Simulation summary

r2SCAN+rVV10 run on α-cristobalite SiO2(101) with 4.9 single silanols per nm², band of the rock of CH3 bonded to N (mixed with the antisymmetric deformation of CH3 bonded to N; the highest in wavenumber of 3 such; 3 modes per cell) at the reacting site after the step Mg-O-H* + Hf(NMe2)4 → Mg-O-Hf(NMe2)3* + HNMe2 (earlier: MgCp2 binds at O-H and loses Cp as CpH, then H2O replaces the grafted group's Cp with OH, releasing CpH), 1.6 nm² cell (remark: the product may have lower forms) finished: weight of the assigned motion in the band = 68 %